Within r²SCAN shifted to the HSE06 gap, rubidium platinum fluoride (Rb₂PtF₄) (space group P4/mmm) is found to have a direct absorption edge (α = 1 μm⁻¹) of 5.67 eV, a computed energy difference ΔE (absorption onset minus band gap) of 1.61 eV, a direct absorption edge (α = 10 μm⁻¹) of 5.79 eV, an α_dir(589 nm) of 0.00 per μm and an ideal solar cell efficiency for a 0.5 μm thick absorber with direct absorption only of 0.0 %.
NiZnOS (space group P6₃mc) was studied in r²SCAN shifted to the HSE06 gap, where its direct absorption edge (α = 1 μm⁻¹) equals 2.88 eV, its computed energy difference ΔE (absorption onset minus band gap) equals 0.06 eV, its direct absorption edge (α = 10 μm⁻¹) equals 3.06 eV, its α_dir(589 nm) equals 0.00 per μm and its ideal solar cell efficiency for a 0.5 μm thick absorber with direct absorption only equals 6.1 %.
Within r²SCAN+rVV10 shifted to the HSE06 gap, C₃H₁₀Br₃HgN (space group P2₁/c) is found to have a direct absorption edge (α = 1 μm⁻¹) of 3.80 eV, a computed energy difference ΔE (absorption onset minus band gap) of 0.02 eV, a direct absorption edge (α = 10 μm⁻¹) of 4.01 eV, an α_dir(589 nm) of 0.00 per μm and an ideal solar cell efficiency for a 0.5 μm thick absorber with direct absorption only of 0.3 %.
lithium zinc indium fluoride (LiZnInF₆) (space group P4₂nm) was studied in r²SCAN shifted to the HSE06 gap, where its direct absorption edge (α = 1 μm⁻¹) equals 7.22 eV, its computed energy difference ΔE (absorption onset minus band gap) equals 0.68 eV, its direct absorption edge (α = 10 μm⁻¹) equals 8.04 eV, its α_dir(589 nm) equals 0.00 per μm and its ideal solar cell efficiency for a 0.5 μm thick absorber with direct absorption only equals 0.0 %.
C₁₁H₁₉NO₅ (space group P2₁) was studied in r²SCAN+rVV10 shifted to the HSE06 gap, where its direct absorption edge (α = 1 μm⁻¹) equals 6.43 eV, its computed energy difference ΔE (absorption onset minus band gap) equals 0.05 eV, its direct absorption edge (α = 10 μm⁻¹) equals 6.79 eV, its α_dir(589 nm) equals 0.00 per μm and its ideal solar cell efficiency for a 0.5 μm thick absorber with direct absorption only equals 0.0 %.
Within r²SCAN+rVV10 shifted to the HSE06 gap, C6H15CdN9O3 (space group Cc) is found to have a direct absorption edge (α = 1 μm⁻¹) of 6.03 eV, a computed energy difference ΔE (absorption onset minus band gap) of 0.06 eV, a direct absorption edge (α = 10 μm⁻¹) of 6.31 eV, an α_dir(589 nm) of 0.00 per μm and an ideal solar cell efficiency for a 0.5 μm thick absorber with direct absorption only of 0.0 %.
Within r²SCAN shifted to the HSE06 gap, PON (space group Cc) is found to have a direct absorption edge (α = 1 μm⁻¹) of 6.65 eV, a computed energy difference ΔE (absorption onset minus band gap) of 0.29 eV, a direct absorption edge (α = 10 μm⁻¹) of 7.13 eV, an α_dir(589 nm) of 0.00 per μm and an ideal solar cell efficiency for a 0.5 μm thick absorber with direct absorption only of 0.0 %.
NaAg2YBr6 (space group R3) was studied in r²SCAN+rVV10 shifted to the HSE06 gap, where its direct absorption edge (α = 1 μm⁻¹) equals 4.29 eV, its computed energy difference ΔE (absorption onset minus band gap) equals 0.66 eV, its direct absorption edge (α = 10 μm⁻¹) equals 4.48 eV, its α_dir(589 nm) equals 0.00 per μm and its ideal solar cell efficiency for a 0.5 μm thick absorber with direct absorption only equals 0.0 %.
Within r²SCAN+U+rVV10 shifted to the HSE06 gap, VFr₂Cl₅F (space group I4mm) is found to have a direct absorption edge (α = 1 μm⁻¹) of 3.31 eV, a computed energy difference ΔE (absorption onset minus band gap) of 0.50 eV, a direct absorption edge (α = 10 μm⁻¹) of 3.51 eV, an α_dir(589 nm) of 0.00 per μm and an ideal solar cell efficiency for a 0.5 μm thick absorber with direct absorption only of 2.5 %.
lutetium bismuth vanadium oxide (LuBiV₂O₈) (space group I4̄m2) was studied in r²SCAN shifted to the HSE06 gap + spin-orbit coupling, where its direct absorption edge (α = 1 μm⁻¹) equals 3.98 eV, its computed energy difference ΔE (absorption onset minus band gap) equals 0.10 eV, its direct absorption edge (α = 10 μm⁻¹) equals 4.12 eV, its α_dir(589 nm) equals 0.00 per μm and its ideal solar cell efficiency for a 0.5 μm thick absorber with direct absorption only equals 0.0 %.
Within r²SCAN+rVV10 shifted to the HSE06 gap, C₁₅H₁₄F₃N₃O₃ (space group P1̄) is found to have a direct absorption edge (α = 1 μm⁻¹) of 3.79 eV, a computed energy difference ΔE (absorption onset minus band gap) of 0.03 eV, a direct absorption edge (α = 10 μm⁻¹) of 4.87 eV, an α_dir(589 nm) of 0.00 per μm and an ideal solar cell efficiency for a 0.5 μm thick absorber with direct absorption only of 0.2 %.
Within r²SCAN+rVV10 shifted to the HSE06 gap, potassium praseodymium chloride (K₂PrCl₅) (space group Pnma) (remark: 4f levels left out) is found to have a direct absorption edge (α = 1 μm⁻¹) of 6.25 eV, a computed energy difference ΔE (absorption onset minus band gap) of 0.19 eV, a direct absorption edge (α = 10 μm⁻¹) of 6.34 eV, an α_dir(589 nm) of 0.00 per μm and an ideal solar cell efficiency for a 0.5 μm thick absorber with direct absorption only of 0.0 %.
GdK₃Sb₂O₆ (space group P3̄m1) was studied in r²SCAN shifted to the HSE06 gap, where its direct absorption edge (α = 1 μm⁻¹) equals 4.25 eV, its computed energy difference ΔE (absorption onset minus band gap) equals 0.46 eV, its direct absorption edge (α = 10 μm⁻¹) equals 4.48 eV, its α_dir(589 nm) equals 0.00 per μm and its ideal solar cell efficiency for a 0.5 μm thick absorber with direct absorption only equals 0.0 %.
francium manganese bromide (Fr₂MnBr₄) (space group P2₁/m) was studied in r²SCAN+U+rVV10 shifted to the HSE06 gap, where its direct absorption edge (α = 1 μm⁻¹) equals 4.84 eV, its computed energy difference ΔE (absorption onset minus band gap) equals 0.19 eV, its direct absorption edge (α = 10 μm⁻¹) equals 5.82 eV, its α_dir(589 nm) equals 0.00 per μm and its ideal solar cell efficiency for a 0.5 μm thick absorber with direct absorption only equals 0.0 %.
Within r²SCAN+rVV10 shifted to the HSE06 gap, C₄H₆N₆O (space group Cc) is found to have a direct absorption edge (α = 1 μm⁻¹) of 5.38 eV, a computed energy difference ΔE (absorption onset minus band gap) of 0.00 eV, a direct absorption edge (α = 10 μm⁻¹) of 5.41 eV, an α_dir(589 nm) of 0.00 per μm and an ideal solar cell efficiency for a 0.5 μm thick absorber with direct absorption only of 0.0 %.
Within r²SCAN shifted to the HSE06 gap, Ta₂Eu₂O₇Cl₂ (space group C2/m) is found to have a direct absorption edge (α = 1 μm⁻¹) of 2.78 eV, a computed energy difference ΔE (absorption onset minus band gap) of 0.01 eV, a direct absorption edge (α = 10 μm⁻¹) of 2.87 eV, an α_dir(589 nm) of 0.00 per μm and an ideal solar cell efficiency for a 0.5 μm thick absorber with direct absorption only of 7.4 %.